{"compound": "hydroxylated (111) surface of bixbyite-type In2O3 with a bridging OH coverage of 3.4 nm⁻²", "system": "surface In atom (bonded to 5 O, and to O of the adsorbate; 1.4 Å below the adsorbate-free surface's top heavy atom; one of 2 alike) beside the adsorbed product of the step O-H* + Ti(OiPr)4 → O-Ti(OiPr)3* + iPrOH, coverage 0.56 per nm²", "method": "HSE06 ΔSCF on r2SCAN+rVV10 geometries", "remark": "its lab check passed, but had no case like this; the product may have lower forms", "ΔE_B(In 3d5/2) relative to the substrate line [eV]": 0.18}